compound & space group & theory & mean atomic volume [Å³/atom] \\
\hline
CdAsP & I212121 & r²SCAN+rVV10 & 23 \\